Computed values

HSE06 hybrid DFT run on alpha-quartz SiO2, carbon–magnesium complex (C_O–Mg_Si), most favourable atomic arrangement for each defect charge (remark: the spin is unsure; the supercell may bias an open shell's anisotropy; depends on the cell's size; its two charges lie on unlike sites or axes; it may have changed its form; not checked against measurements) finished: (0/-1) charge transition level above the VBM at +2% biaxial strain in the (001) plane = 5.033 eV
HSE06 hybrid DFT run on α-Al2O3, carbon–carbon complex (C_O–C_O), most favourable atomic arrangement for each defect charge (remark: the supercell may bias an open shell's anisotropy; it may have changed its form; not checked against measurements) finished: (+2/+1) charge transition level above the VBM at +2% biaxial strain in the (001) plane = 3.529 eV